DFT results

According to rSCAN, a nanosheet of PbGeSe2 (remark: doubtful) has an ionization energy of 5.10 eV.
According to GGA-PBEsol, the (11-20) surface of Ge2TeSe (space group R3m) (10.1 Å film) has an ionization energy of 4.81 eV.
According to r²SCAN, a (11-20) slab of trigonal In2GaP3 (space group P3m1, #156) (6.1 Å thick film) has an ionization energy of 5.51 eV.
According to GGA-PBEsol, the (100) surface of Sc2InN3 (space group C2/m) (6.8 Å film) has an ionization energy of 4.07 eV.